Simulation summary

Formula	Symmetry	Case	Theory	Calculated energy band gap [eV]
ZrHf₃O₈	No. 12	(001) plane strained biaxially by -1%	DFT (LDA)	3.77